1. aluminum nitride (Al$_{5}$N$_{6}$) (Imm2): r2SCAN, of the electrons alone, at long wavelengths optical refractive index 2.151, birefringence 0.290